First-principles data

CsGaBr3 (C2/m) by PBEsol => lowest Γ-point phonon frequency excluding acoustic modes (imaginary reported as negative) 28.14 cm^-1, one-third of the trace of the high-frequency dielectric tensor 3.116, isotropically averaged refractive index n(λ → ∞) 1.765
ZnMgLi2Rb2Se4 (C222) by r²SCAN => average volume per atom 25 Å^3/atom
BiBaSbO6 (P312) by r2SCAN+D3(BJ)-ATM => lowest Γ-point phonon frequency excluding acoustic modes (imaginary reported as negative) 91.28 cm^-1, one-third of the trace of the high-frequency dielectric tensor 3.635, isotropically averaged refractive index n(λ → ∞) 1.907, extraordinary minus ordinary refractive index -0.226
Pb5Ge4Si3 (P3m1) by PET-OMat-S (machine-learned potential) (remark: without LO-TO splitting) => highest optical phonon frequency at Γ 345 cm^-1